{"compound": "SnTaV3O12", "space_group": "R3c", "method": "r²SCAN", "maximum Pockels coefficient r_max [pm/V]": 8.22, "maximum n³r [pm/V]": 57.4, "maximum electro-optic figure of merit n³r/ε (ε along the field) [pm/V]": 3.77}
{"compound": "TaRuAs", "space_group": "F-43m, No. 216", "method": "r²SCAN", "Ta root mean square displacement (1D RMSD) at 298 K [angstrom]": 0.056, "Ru root mean square displacement (1D RMSD) at 298 K [angstrom]": 0.057, "As root mean square displacement (1D RMSD) at 298 K [angstrom]": 0.064}
{"compound": "Hg4TeSe2S", "space_group": "I-42m, No. 121", "system": "negative charge carriers (e⁻)", "method": "HSE06 + spin-orbit coupling", "absolute Seebeck coefficient S(T = 300 K) at doping level N = 1e+18 cm⁻³ [uV/K]": -92, "absolute Seebeck coefficient S(T = 300 K) at doping level N = 1e+19 cm⁻³ [uV/K]": -43}
{"compound": "Bi2ZnZrO6", "space_group": "R3", "system": "electrons", "method": "r²SCAN + spin-orbit coupling", "absolute Seebeck coefficient S(T = 900 K) at doping level N = 1e+18 cm⁻³ [uV/K]": -706, "absolute Seebeck coefficient S(T = 900 K) at doping level N = 1e+19 cm⁻³ [uV/K]": -507, "absolute Seebeck coefficient S(T = 900 K) at doping level N = 1e+20 cm⁻³ [uV/K]": -311, "absolute Seebeck coefficient S(T = 900 K) at doping level N = 1e+21 cm⁻³ [uV/K]": -131}
{"compound": "SrEr2S4", "space_group": "Pnma, No. 62", "system": "at 300 kelvin", "method": "r²SCAN", "lattice thermal conductivity along the a axis [W m-1 K-1]": 1.6, "lattice contribution to the b-axis thermal conductivity [W m-1 K-1]": 4.1, "lattice thermal conductivity along the c axis [W m-1 K-1]": 2.2}
{"compound": "Gd7LuO12", "space_group": "I2_12_12_1, No. 24", "method": "r²SCAN", "Gd rms displacement from equilibrium along a, ⟨u_a²⟩^(1/2), at 298 K [angstrom]": 0.065, "Gd rms displacement from equilibrium along b, ⟨u_b²⟩^(1/2), at 298 K [angstrom]": 0.065, "r.m.s. amplitude of thermal vibration of Gd along the c-axis at T = 298 K [angstrom]": 0.065, "Lu rms displacement from equilibrium along a, ⟨u_a²⟩^(1/2), at 298 K [angstrom]": 0.063, "Lu rms displacement from equilibrium along b, ⟨u_b²⟩^(1/2), at 298 K [angstrom]": 0.062, "r.m.s. amplitude of thermal vibration of Lu along the c-axis at T = 298 K [angstrom]": 0.063}
{"compound": "RbCoFeF6", "space_group": "P-1, No. 2", "method": "r²SCAN+U", "remark": "has imaginary modes", "phonon ω_min (imaginary modes negative) [cm-1]": -40, "phonon cutoff frequency [cm-1]": 604}
{"compound": "rhodium trifluoride", "space_group": "R-3c, No. 167", "method": "r²SCAN", "mean onsite force constant of the rhodium atoms [N/m]": 551, "mean onsite force constant of the fluorine atoms [N/m]": 176}
{"compound": "palladium(II) nitrate", "space_group": "P2_1/c, No. 14", "method": "r²SCAN+rVV10", "O rms displacement from equilibrium along a, ⟨u_a²⟩^(1/2), at 298 K [angstrom]": 0.140, "O rms displacement from equilibrium along b, ⟨u_b²⟩^(1/2), at 298 K [angstrom]": 0.142, "r.m.s. amplitude of thermal vibration of O along the c-axis at T = 298 K [angstrom]": 0.121}
{"compound": "Zn2SiS4", "space_group": "I-42m, No. 121", "method": "r²SCAN", "maximum thickness-shear electromechanical coupling coefficient k² [%]": 0.7, "largest effective transverse piezoelectric coefficient of a clamped film [C/m2]": 0.17, "maximum piezoelectric energy-harvesting figure of merit (FOM) [GPa]": 0.42}
{"compound": "silver monofluorophosphate", "space_group": "C2/c, No. 15", "system": "negative charge carriers (e⁻)", "method": "r²SCAN + spin-orbit coupling", "absolute Seebeck coefficient S(T = 600 K) at doping level N = 1e+18 cm⁻³ [uV/K]": -488, "absolute Seebeck coefficient S(T = 600 K) at doping level N = 1e+19 cm⁻³ [uV/K]": -293, "absolute Seebeck coefficient S(T = 600 K) at doping level N = 1e+20 cm⁻³ [uV/K]": -118}
{"compound": "antimony sulfide", "space_group": "P2_1/m, No. 11", "method": "r²SCAN + spin-orbit coupling", "remark": "The undoped crystal's own electrons and holes change the coefficient by 10 μV/K or more up to 10¹⁸ per cm³ at 900 K, and the second set's often at heavier doping and lower temperature too. Those values hang on the gap, and on giving electrons and holes the same relaxation time. r2SCAN usually makes a gap too narrow. HSE06 gives these bands a gap of 1.41 eV", "intrinsic Seebeck coefficient at 600 K with DOS scattering [uV/K]": -270, "intrinsic Seebeck coefficient at 900 K with DOS scattering [uV/K]": -206}
{"compound": "BaBiBS4", "space_group": "C2/m", "system": "holes", "method": "HSE06 + spin-orbit coupling", "maximum PF/τ at room temperature [×10¹⁰ W/(m K² s)]": 6.1, "maximum PF/τ at 600 K [×10¹⁰ W/(m K² s)]": 13, "maximum PF/τ at 900 K [×10¹⁰ W/(m K² s)]": 18}
{"compound": "NaSr3TaO6", "space_group": "R-3c, No. 167", "method": "r²SCAN", "ε∞": 3.63, "vibrational part of the static dielectric constant": 12.7, "RI": 1.91, "birefringence": 0.038, "sub-bandgap reflectance": 0.097, "high-frequency polarizability α∞ [Å³ per formula unit]": 17.9}
{"compound": "BaP8", "space_group": "P-1, No. 2", "method": "r²SCAN", "ε∞": 9.88, "vibrational part of the static dielectric constant": 2.54, "RI": 3.14, "birefringence": 0.307, "sub-bandgap reflectance": 0.268, "high-frequency polarizability α∞ [Å³ per formula unit]": 36.2}
{"compound": "Ba2GaTaO6", "space_group": "Fm-3m, No. 225", "system": "at 600 kelvin", "method": "r²SCAN", "cubic anharmonic force as a percentage of the harmonic force at classical thermal displacements": 20, "percentage contribution of four-phonon processes to the scattering of heat-carrying phonons": 10, "percentage contribution of tunneling to thermal conductivity": 15}
{"compound": "AuInTe2", "space_group": "I-42m, No. 121", "system": "negative charge carriers (e⁻)", "method": "HSE06 + spin-orbit coupling", "maximum PF/τ at room temperature [×10¹⁰ W/(m K² s)]": 5.5, "maximum PF/τ at 600 K [×10¹⁰ W/(m K² s)]": 18, "maximum PF/τ at 900 K [×10¹⁰ W/(m K² s)]": 32}
{"compound": "hexagonal samarium orthophosphate", "method": "r²SCAN", "ε∞": 2.78, "vibrational part of the static dielectric constant": 5.19, "RI": 1.67, "birefringence": 0.097, "sub-bandgap reflectance": 0.063, "high-frequency polarizability α∞ [Å³ per formula unit]": 7.99}
{"compound": "Na4OBr2", "space_group": "I4/mmm, No. 139", "system": "valence-band holes", "method": "HSE06 + spin-orbit coupling", "remark": "The holes are so heavy that they may hop rather than move in bands, which the calculation assumes", "maximum PF/τ at room temperature [×10¹⁰ W/(m K² s)]": 15, "maximum PF/τ at 600 K [×10¹⁰ W/(m K² s)]": 21, "maximum PF/τ at 900 K [×10¹⁰ W/(m K² s)]": 21}
{"compound": "heterogenite (cobalt oxide hydroxide)", "space_group": "R-3m, No. 166", "method": "r²SCAN+U", "nearest-neighbour bond length d(O–H) [angstrom]": 1.20, "nearest-neighbour bond length d(Co–O) [angstrom]": 1.90}
{"compound": "ZnBe3Te4", "space_group": "P-43m, No. 215", "method": "r²SCAN", "phonon cutoff frequency [cm-1]": 498, "highest zone-centre LO frequency [cm-1]": 498, "phonon band center [cm-1]": 235, "Debye temperature from the mean phonon frequency [K]": 450, "largest gap in the vibrational density of states (VDOS) [cm-1]": 169, "energy of zero-point lattice vibrations [meV per atom]": 43.7}
{"compound": "Ba3Al2N4", "space_group": "C2/c, No. 15", "method": "r²SCAN", "vibrational free energy F_vib at T = 50 K [meV per atom]": 57, "vibrational free energy F_vib at T = 100 K [meV per atom]": 54, "vibrational free energy F_vib at T = 200 K [meV per atom]": 40, "vibrational free energy F_vib at T = 298 K [meV per atom]": 18, "vibrational free energy F_vib at T = 600 K [meV per atom]": -87, "vibrational free energy F_vib at T = 1000 K [meV per atom]": -283}
{"compound": "SrCa3Ti4O12", "space_group": "Pm, No. 6", "system": "negative charge carriers (e⁻)", "method": "HSE06 + spin-orbit coupling", "absolute Seebeck coefficient S(T = 300 K) at doping level N = 1e+18 cm⁻³ [uV/K]": -593, "absolute Seebeck coefficient S(T = 300 K) at doping level N = 1e+19 cm⁻³ [uV/K]": -396, "absolute Seebeck coefficient S(T = 300 K) at doping level N = 1e+20 cm⁻³ [uV/K]": -212, "absolute Seebeck coefficient S(T = 300 K) at doping level N = 1e+21 cm⁻³ [uV/K]": -82}
{"compound": "cementite-type Pd3Si", "method": "r²SCAN", "Δa/a0 in percent at a ΔV/V0 of 1%": 0.49, "percent change in lattice parameter b per 1% change in volume": 0.24, "relative change in cell parameter c (%) for a relative volume change of 1%": 0.27}